Simulation summary

BeTlCl₃ [C2/m] / DFT (r2SCAN) / E_f -1.5 eV/atom
HfPtAl [P6̄2m] / MS2 / E_f -1.0 eV/atom
WMoSe₂Te₂ [Cm] / MACE-MPA-0+D3(BJ) (machine-learned potential) / E_f -0.4 eV/atom
Nb₂PdPtGe₂ [Pmc2₁] / MS-B86bl / E_f -0.6 eV/atom
Ti₅Mo [P1̄] / hybrid DFT (HSE06) (remark: doubtful: it includes the strain energy of another functional's geometry) / E_f 0.0 eV/atom
MgGa2S2Te2 [P1] / DFT (r2SCAN) / E_f -0.8 eV/atom
Pb₃P₂Se₆ [P3̄] / TM / E_f -0.3 eV/atom
VCr4Ir5 [P4/mmm] / DFT (PBEsol) / E_f -0.2 eV/atom
Sr2CaIn2As4 [C2/m] / DFT-LDA (remark: doubtful: it includes the strain energy of another functional's geometry) / E_f -0.8 eV/atom
Mo2GeSi3 [P4mm] / r2SCAN+rVV10 (remark: doubtful: it includes the strain energy of another functional's geometry) / E_f -0.4 eV/atom
Y₂SiGeO₇ [P4₃] / SevenNet-0+D3(BJ) (machine-learned potential) / E_f -3.0 eV/atom
Fe₃Ni₃Pt₈In₂ [Fmm2] / DFT (r2SCAN) / E_f -0.3 eV/atom
NbSn₂S₄Se₂ [C2/m], freestanding sheet, 1-layer / rVV10 / E_f -0.5 eV/atom
Co₃Cu₃Ni₂ [P2/m] / SevenNet-l3i5 (machine-learned potential) / E_f 0.1 eV/atom
CaMg5AlIn [C2/c] / hybrid DFT (HSE06) / E_f -0.1 eV/atom
LaCoSb₂ [P4/nmm] / r2SCAN+rVV10 (remark: doubtful: it includes the strain energy of another functional's geometry) / E_f -0.7 eV/atom